Simulation summary

SnGe₃TeSe₃ (#6), +2.4% isotropic strain within the (001) plane; HSE06@PBE; theoretical band gap: 1.21 eV
LaYGa₂O₆ (#123), at p = 12 GPa; GW (G0W0 from PBEsol); theoretical band gap: 4.55 eV